Calculated properties

O4 Si1 Th1(110) (I41/amd), d_slab = 5.0 Å
functional: r²SCAN
surface energy σ: 1.24 J m-2